Calculated properties

crystal & system & theory & remark & result \\
\hline
amorphous Al2O3 film with Mo(110) top and bottom electrodes & interface (2) & DFT-r2SCAN & one small model of the interface & metal gate/oxide interface bond density for Mo-Al bonds 10.7 per nm²; mean length of Mo-Al bonds joining the electrode to the oxide 2.89 Å; metal gate/oxide interface bond density for Mo-O bonds 11.6 per nm²; mean length of Mo-O bonds joining the electrode to the oxide 2.20 Å \\
Ta in place of Hf at the 180° domain wall on (010) in polar orthorhombic (Pca21) HfO2 & with the tetragonal pattern reversed and the polar layers in register, which is locally Pbca, charge +1, defect at (0, 0, 0) of the non-polar parent's cell, one defect per 53 Å² of wall, wall moving with oxygen crossing the cation plane & HSE06 on r2SCAN+rVV10 geometries & not checked against measurements & DW migration barrier, defect-free, same wall area 0.930 eV \\